Simulation summary

crystal, case, theory, remark, reactant adsorption energy (negative if bound) [eV], reaction energy with reactants and products at infinite separation [eV], E(adsorbed products before desorption) − E(separated reactants) [eV], desorption energy of the gas-phase product [eV]
α-cristobalite SiO2(101) with a single-silanol density of 4.9 nm⁻², "reaction O-H* + SnI4 → O-SnI3* + HI (first ligand exchange), calculated in a cell of 1.63 square nanometers", r2SCAN+rVV10, not checked against measurements, -0.70, 0.45, 0.07, 0.38